Computed values

## MgSnN$_2$ (magnesium tin nitride) (P3m1, #156), at 10 gigapascals
DFT (PBEsol) results
relative change in volume ΔV/V$_0$: -6.755 %

## Bi$_2$LiKO$_6$ (R3m, #160)
DFT (r2SCAN) results
volume per atom: 15 Å3/atom